polar orthorhombic hafnium oxide (No. 29), complex formed by a F-on-O substitution and a N-on-O substitution, charge -1, spin 1/2, on the O site with 3 Hf at a mean 2.10 Å and the O site with 4 Hf at a mean 2.18 Å, about C1 symmetry, nucleus: Hf with 7 O at 2.04 to 2.24 Å, 3.37 Å from the atom with the most spin; DD-PBE0 on HSE06 geometries (remark: hardly checked against measurements for such a metal; this charge is never the stable one; the electron may be partly the host's own; the orbital term is left out, and may be large; the isotropic part lacks core polarization); A_iso(¹⁷⁷Hf): 32.9 MHz; axial part (A∥ − A_iso)/2 of the ¹⁷⁷Hf hyperfine tensor: -0.96 MHz
ordered Hf0.5Zr0.5O2 (No. 7), complex formed by a C-on-O substitution and an Y-on-Zr substitution, polar orthorhombic phase, Hf and Zr in alternate (001) planes, charge +2, spin 1/2, on the O site with 2 Hf and 2 Zr at a mean 2.19 Å, about C1 symmetry, nucleus: Hf with 6 O at 2.02 to 2.30 Å and 1 C at 2.26 Å, 2.26 Å from the atom with the most spin; DD-PBE0 on HSE06 geometries (remark: the isotropic part lacks core polarization); A_iso(¹⁷⁷Hf): 43.3 MHz; axial part (A∥ − A_iso)/2 of the ¹⁷⁷Hf hyperfine tensor: 10.9 MHz